Calculations on trigonal LiMgScTe3 (No. 162) with r²SCAN+rVV10 yield a mean surface energy of the equilibrium shape of 0.56 J/m², a share of the equilibrium shape on its main form of face of 33 %, a flatness of the equilibrium shape of 1.09, an elongation of the equilibrium shape of 1, a sphericity of the equilibrium shape of 0.93 and a formation energy of a 5 nm particle of -1.135 eV per atom.
Calculations on Cu2InGaO4 (P-3m1) with DFT-HSE06 yield a calculated least direct gap of 3.02 eV.
Calculations on triclinic Ca5Mo2Re6O32 (No. 2) with DFT-r2SCAN yield a shear modulus of 8 GPa and a Young's modulus of 22 GPa.
Calculations on triclinic Cu3ZnGa2Si5AsP12 (No. 1) with DD-r²SCANH with spin-orbit coupling yield a calculated band gap of 1.41 eV.
With DFT-r2SCAN, we obtain for monoclinic Ba3Ta3O10 (No. 12) a density of 7.83 g/cm³, an energy above competing phases of 39 meV/atom, a cohesive energy of 6.88 eV/atom and a states at Fermi level of 0.21 per eV per atom.
With DFT-r2SCAN, we obtain for Ac5Sb4F3 (P-1) a formation energy of -2.47 eV per atom.
With DFT-r2SCAN, we obtain for hexagonal CoIr2 (No. 194) a magnetic moment of 0.00 μB per atom.
Calculations on antifluorite Be2Si (ISPIN = 1) with r²SCAN+rVV10 yield a volume of 12.3 Å³ per atom.
With DFT-HSE06, we obtain for tetragonal ordered Ge0.1Si0.9 (No. 82) a calculated least direct gap of 1.23 eV, a calculated band gap with spin-orbit coupling of 1.09 eV, a density of 2.65 g/cm³ and an energy above competing phases of 5 meV/atom.
Calculations on tetragonal Nb2Se (001) (No. 129) with vdW-DF-cx yield a surface energy of 0.28 J/m².
Calculations on monoclinic Y4GeS4 (201) (No. 12) with DFT-r2SCAN yield a surface energy of 0.65 J/m².
With r²SCAN+rVV10, we obtain for olivine-type Ca2SnS4 a shear modulus of 19 GPa and a Young's modulus of 49 GPa.